DFT results

At the r2SCAN level, Y₃Pd₂Sn₃ in Cmcm shows a CIELAB lightness L* of 73, an a* value of -1, a CIELAB b* of 2 and a chroma (C*_ab) of 3.
At the r2SCAN level, CaMgAgAu in F-43m shows a CIELAB lightness L* of 94, an a* value of 0.00, a CIELAB b* of 4 and a chroma (C*_ab) of 4.
According to r2SCAN, Pd₃GaSn₂ in Cmcm has a CIELAB lightness L* of 81, an a* value of 2, a CIELAB b* of 4 and a chroma (C*_ab) of 5.
At the r2SCAN level, Ba2NiRhGa6 in R-3m shows a CIELAB lightness L* of 80, an a* value of 1, a CIELAB b* of 1 and a chroma (C*_ab) of 2.
At the r2SCAN level, CaIr4Ga6 in I-42m shows a CIELAB lightness L* of 74, an a* value of 0.00, a CIELAB b* of 8 and a chroma (C*_ab) of 8.
According to r2SCAN, La3Ag2Ga7 in R-3m has a CIELAB lightness L* of 83, an a* value of -1, a CIELAB b* of 0.00 and a chroma (C*_ab) of 1.
At the r2SCAN level, Ca₂Ni₅Ga₄ in Fmmm shows a CIELAB lightness L* of 78, an a* value of 2, a CIELAB b* of 12 and a chroma (C*_ab) of 12.
According to r2SCAN, La₂MgAl in Fm3̄m has a CIELAB lightness L* of 81, an a* value of 2, a CIELAB b* of -5 and a chroma (C*_ab) of 5.
At the r2SCAN level, Ca₂Mg in Cmcm shows a CIELAB lightness L* of 84, an a* value of -1, a CIELAB b* of 2 and a chroma (C*_ab) of 2.
At the r2SCAN level, Ag₄AuIn in C2/m shows a CIELAB lightness L* of 89, an a* value of 4, a CIELAB b* of 6 and a chroma (C*_ab) of 8.
According to r2SCAN, W5RuIr4 in P4/mmm has a CIELAB lightness L* of 80, an a* value of 0.00, a CIELAB b* of -3 and a chroma (C*_ab) of 3.
At the r2SCAN level, Sr₂Pt₄Al₃ in Cmce shows a CIELAB lightness L* of 77, an a* value of 3, a CIELAB b* of 5 and a chroma (C*_ab) of 6.